compound	space group	functional	remark	result
lithium calcium silicate	I-42m	G0W0 with the Bethe-Salpeter equation (from r²SCAN)	estimated for the indirect exciton, with the direct one at 8.27 eV	theoretical optical band gap (G0W0-BSE) 7.79 eV
ordered Sn0.5Ge0.5O2	Cmmm	G0W0 with the Wannier-Mott model (from r²SCAN)	with the binding by the Wannier-Mott model	theoretical optical band gap (G0W0-BSE) 3.30 eV; lowest direct excitonic transition energy from G₀W₀ and the Bethe–Salpeter equation 3.30 eV